Calculated properties

Within GGA-PBEsol, C4 Hf3 Mo1 (Cmmm, orthorhombic) is found to have a lowest optical phonon at the zone centre (negative if imaginary) of 116.2 cm⁻¹. Within WC, Ge2 P4 Si1 (Fd3̄m, cubic) is found to have a density of states within about 0.4 eV of the Fermi level of 0.498 states/eV per atom and an energy of mixing from Ge3P4 and Si3P4 in the Fd-3m structure of 47.73 meV/atom. Within GGA-PBEsol, K1 La1 O6 Ti2 (C2/m, monoclinic) is found to have a static dielectric constant of 18. h-BN (uniaxial strain ε = -1.5% along [11̄00]) was studied in r²SCAN+rVV10, where its energy relative to the unstrained cell equals 5.581 meV/atom and its uniaxial stress, positive in tension equals -13.59 GPa. HfSnPt2Se8 (P2/m) (-2.4% uniaxial strain along [100]) was studied in r²SCAN+D3(BJ), where its volume equals 23 Å³/atom. Ba1 Bi4 Cs4 Sr3 (I4̄2m, tetragonal) (+1.6% biaxial strain parallel to (001)) was studied in HSE, where its strain normal to the (001) plane equals -1.421 %. B1 K1 S4 Si1 (I4̄, tetragonal) was studied in DFT-LDA (remark: doubtful: it includes the strain energy of another functional's geometry), where its formation energy equals -0.8 eV/atom. Bi1 Sb1 Se6 Y2 (Pm, monoclinic) (keeping the Y₂BiSbS₆ lattice) was studied in DD-RSH-CAM+SOC, where its theoretical band gap equals 0.8 eV. Ga2 In2 Se3 Te1 (R3m, rhombohedral) was studied in r²SCAN+D3(BJ), where its theoretical smallest direct gap equals 0.893 eV. Within r²SCAN, Li1 Na1 Nb2 O4 (P3̄m1, trigonal) (superlattice period 1 + 1) is found to have a volume of 10 Å³/atom. MgPtCuSn (F-43m) was studied in PET-OMAD-S (machine-learned potential), where its bulk modulus equals 117 GPa. Mo3 W1 (Pm3̄n, cubic) was studied in PET-MAD-S 1.6 (machine-learned potential), where its volume equals 16 Å³/atom. Within GGA-PBEsol, Ag2 In2 Se3 Te1 (C2, monoclinic) is found to have a shear modulus (Hill average) of 14.30 GPa, a Young's modulus (Hill average) of 39.23 GPa, a Poisson's ratio (Hill average) of 0.372, a longitudinal speed of sound in a polycrystal of 3.455 km/s, a transverse speed of sound in a polycrystal of 1.561 km/s and an elastic Debye temperature of 171.3 K. Within GGA-PBEsol, Cu3 In1 Y2 (P4mm, tetragonal) is found to have a bulk modulus of 81 GPa. Within GGA-PBEsol, Rh1 Si1 Ti1 (P6₃/mmc, hexagonal) is found to have a bulk modulus of 205 GPa. Within GGA-PBEsol, Hf1 Li2 O6 W1 (R3̄, rhombohedral) is found to have a static dielectric constant of 65.